Calculated properties

Ti5Al2Sn (space group Fmmm); DFT-r2SCAN; modulus of elasticity in shear 61 GPa; Young's modulus of elasticity 155 GPa